Calculated properties

Q: What does HISS give for ordered Cd0.75Hg0.25O (space group Pmn2_1, No. 31)?
A: The theoretical smallest valence-to-conduction band gap at the same k-point is 1.315 eV.

Q: What does PBEsol give for Tb2Ni2Sn (space group P4/mbm, No. 127) (remark: doubtful)?
A: The near-Fermi-level density of states (DOS, window half-width ≈ 0.2 eV) is 3.438 states/eV per atom.

Q: What does r2SCAN give for Al substituting for In in Sr3Ag9In2 (space group C2/m) (1 in 4)?
A: The near-Fermi-level density of states (DOS, window half-width ≈ 0.4 eV) is 0.404 states/eV per atom.

Task: estimate the r2SCAN result for Zr3AgZn2 (space group P4/mmm).
Answer: lattice parameter a 3.286 angstrom and c 10.52 angstrom

Q: What does r2SCAN give for Mg5VO6 (space group C2/m, No. 12)?
A: The magnetic moment per atom is 0.25 Bohr magnetons per atom.

Task: estimate the HSE06 result for a neutral Ca-on-La antisite in CaLaCo4 (space group F-43m) (24-atom cell) (remark: doubtful: the cells may be in different spin or electronic states, so their differences needn't come from the stated change).
Answer: near-Fermi-level density of states (DOS, window half-width ≈ 0.4 eV) 0.382 states/eV per atom, spin polarization ratio near the Fermi energy -29.31 %, total magnetic moment per cell 21.22 μB and maximum site-projected spin moment 1.792 μB

Q: What does TM give for the (101) surface of Ru2ZnAl3 (space group P4/mmm) (11.7 Å film) (remark: doubtful: it includes the strain energy of another functional's geometry)?
A: The γ_surf is 2.83 J m⁻².

Task: estimate the r2SCAN result for a neutral Sc-on-Pt antisite defect in Sc4Pt2PdAg (space group R-3m, No. 166) (supercell size: 32 atoms).
Answer: near-Fermi-level density of states (DOS, window half-width ≈ 0.4 eV) 0.734 states/eV per atom

Q: What does MACE-MPA-0 (machine-learned potential) give for Rb2O4ICl (space group C2/m)?
A: The vt (polycrystal) is 1.563 km s⁻¹ and the θD from the mean sound velocity is 183.0 K.

Task: estimate the PBEsol result for a CoPd3(100) slab (space group I4/mmm, No. 139) (film 3.8 angstroms in thickness).
Answer: near-Fermi-level density of states (DOS, window half-width ≈ 0.2 eV) 1.432 states/eV per atom, spin polarization ratio near the Fermi energy -73.46 % and maximum site-projected spin moment 2.226 μB

Q: What does PBEsol give for ordered La2YP0.5Sb2.5 (space group P-1, No. 2)?
A: The mean atomic volume is 30.7 A^3/atom.

Task: estimate the r2SCAN+SOC result for a neutral Pd vacancy (12-fold site) in Pd6Sn2Te (space group P-62m) (27-atom cell, from the pure elements).
Answer: defect formation enthalpy ΔHf 0.67 eV

Q: What does HSE06 give for the neutral Si vacancy (site 5 of 6) in PtPd3Ni4Si8 (space group Pm, No. 6) (supercell size: 32 atoms)?
A: The near-Fermi-level density of states (DOS, window half-width ≈ 0.4 eV) is 0.193 states/eV per atom.

Q: What does rVV10 give for a Bi dopant on a Se site (site 2 of 3) in ordered GaTe0.5Se0.375S0.125 (space group P1, No. 1) (on 1 of 6 sublattice sites)?
A: The theoretical energy gap between occupied and unoccupied states is 0.000 eV.

Q: What does PBEsol give for a (001) film of Cr2TeO6 (about 9 Å thick, with S for the outermost O)?
A: The maximum site-projected spin moment is 2.392 μB.

Task: estimate the HSE06 result for the (111) surface of Rh3Ga (space group Pm-3m) (13.1 Å film) (remark: doubtful: it includes the strain energy of another functional's geometry).
Answer: γ_surf 1.67 J m⁻²

Task: estimate the rVV10 result for ordered Hf0.75Zr0.25S0.5Se1.5 (space group Pm, No. 6).
Answer: lowest zone-centre optic mode frequency (negative when imaginary) 36.71 cm^-1

Task: estimate the r2SCAN result for a (100) film of CaMgSb2 (about 9 Å thick ({100} on the underlying tetragonal axes), with Li for the outermost Mg).
Answer: near-Fermi-level density of states (DOS, window half-width ≈ 0.2 eV) 0.406 states/eV per atom

Q: What does r2SCAN+rVV10 give for a 2D sheet of InSb5Se4Te5 (space group Cm, No. 8) (2 monolayers) (remark: doubtful)?
A: The ionization potential (IP) is 4.89 eV.

Task: estimate the evGW0@r2SCAN result for In3Ga3P4Sb2 (space group Cm).
Answer: theoretical band gap Eg 0.85 eV

Task: estimate the r2SCAN+rVV10 result for a Pb dopant on an In site (6-fold site) in ordered In0.5Ga0.5S0.75Te0.25 (space group Pm, No. 6) (on 1 of 8 sublattice sites).
Answer: energy of substitution 1.01 eV

Q: What does rVV10 give for a Sb dopant on a Se site (next to 1 Pt and 2 Ti) in TiPtS2Se2 (space group Pm, No. 6) (on 1 of 8 sublattice sites)?
A: The energy of substitution is 0.96 eV.

Q: What does HSE12 give for Na2ZnPH (space group P2_1/m, No. 11)?
A: The theoretical smallest valence-to-conduction band gap at the same k-point is 2.773 eV.

Q: What does r2SCAN give for a Sn dopant on an Ag site (site 1 of 2) in Ag3PSe4 (space group Pmn2_1, No. 31) (on 1 of 12 sublattice sites)?
A: The energy of substitution is 0.47 eV.